Computed values

compound; space group; system; theory; remark; result
CSnZr2 MAX phase; -; (11-20) surface plane, d_slab = 8.4 Å; GGA-PBE; -; density of states N(E) averaged over approximately EF ± 0.2 eV 0.509 states/eV per atom
MnS; I-4m2; neutral native sulfur interstitial (S_i), manganese-rich, 32 atoms/cell; GGA-PBE; -; energy of formation 2.81 eV
FePTe3; C2/m; freestanding sheet, 2-layer slab; rev-vdW-DF2; doubtful; "mean nearest-neighbour distance 2.477 Å; vertical height h between the lowest and highest atoms 9.272 Å; average layer-to-layer distance 6.233 Å"
ScCu2N2Cl; P-6m2; -; r²SCAN; -; "cell parameter a 3.195 Å; c-axis length 8.728 Å; D_calc 5.068 g/cm³; mean nearest-neighbour distance 2.098 Å; shortest interatomic distance d_min 2.028 Å"
NNbTa; P3m1; neutral niobium on the tantalum site (NbTa), 27-atom host supercell; GGA-PBE; -; density of states N(E) averaged over approximately EF ± 0.4 eV 0.432 states/eV per atom
ferroelectric LiO3Ta; R3c; zinc replacing lithium (ZnLi), 1/14 substitution; r²SCAN; -; "cell parameter a 5.149 Å; c-axis length 13.82 Å; mean distance between the dopant and its 6 nearest neighbours 2.156 Å; volumetric strain based on volume per atom 0.589 %"
Li5O5Ta; C2/m; -; WC; -; "theoretical largest spacing between adjacent energy levels near the Fermi level 3.734 eV; theoretical energy gap between occupied and unoccupied states 3.734 eV"
BiS3Sb3Te3; Cm; -; PBE+D3(BJ); -; "cell parameter a 14.81 Å; unit-cell edge length b 4.049 Å; c-axis length 9.198 Å"
Al3C3In; P-6m2; neutral aluminum on the indium site (AlIn), 28-atom host supercell; r²SCAN; -; "mean outward displacement of first-shell atoms from the defect site -0.211 Å; maximum displacement of a host atom from its unrelaxed position 0.211 Å"
AsCrFe; P4/nmm; (100) surface plane, d_slab = 7.1 Å; GGA-PBEsol; doubtful; magnetic moment per atom 0.82 μ_B/atom
CoSiV; F-43m; arsenic replacing silicon (As_Si), 1/8 substitution; PET-OMAD-S (machine-learned potential); -; ΔE_sub 0.10 eV
LuO6Y3; R3; -; MACE-MPA-0+D3(BJ) (machine-learned potential); -; formation energy per atom -3.79 eV atom⁻¹
O8Te3Zn2; C2/c; (001) surface plane, d_slab = 5.8 Å; GGA-PBEsol; -; E_surf 0.42 J m-2
rock-salt MgS; -; (001) surface plane, d_slab = 15.7 Å; PW91; doubtful: it includes the strain energy of another functional's geometry; E_surf 0.39 J m-2
ordered Hf0.5Ti0.5B2; Immm; -; PET-OMAD-S (machine-learned potential); -; "speed of sound (shear waves, polycrystal) 5.236 km/s; elastic-constant Debye temperature TD 818.4 K"
ordered Pt2Ge0.5Si0.5; C2/m; (010) surface plane, d_slab = 8.0 Å; GGA-PBE; -; "mean nearest-neighbour distance 2.439 Å; distance between the top and bottom atomic planes of the slab 6.396 Å; shortest interatomic distance d_min 2.328 Å"